When the (100) surface of ZrTi3V2C6 (C2/m) (13.7 Å film) is calculated with DFT-r2SCAN, the surface energy is 3.57 J/m². When tetragonal Mn-Au-Ag compound MnAu2Ag(100) surface (I-4m2) (6.0 Å thick film) is calculated with DFT-r2SCAN, the surface energy is 1.21 J/m². We ran DFT-PBEsol on cubic Rh-Au-Cu-Zn compound RhAuCuZn(110) surface (F-43m) (8.5 Å thick film) and found that its surface energy is 1.63 J/m². We ran DFT-r2SCAN on the (010) facet of monoclinic ZrTiN (zirconium titanium nitride) (C2/m) (9.5 Å thick film) and found that its surface energy is 2.32 J/m². We ran DFT-PBEsol on the (10-10) surface of Ni2AuCuSn4 (P-3m1) (10.5 Å film) and found that its surface energy is 1.08 J/m². We ran DFT (LDA) on the (110) surface of RbNbS3 (Cmc21) (12.2 Å film) (remark: doubtful: it includes the strain energy of another functional's geometry) and found that its surface energy is 0.16 J/m². We ran DFT-HSE06 on the (100) surface of CrPd8 (I4/mmm) (8.2 Å film) (remark: not the ground state; doubtful: it includes the strain energy of another functional's geometry) and found that its surface energy is 1.56 J/m². When the (001) surface of K2NiF4-type K2CoF4 (I4/mmm) (6.5 Å film) is calculated with PET-OMat-S (machine-learned potential), the surface energy is 0.19 J/m².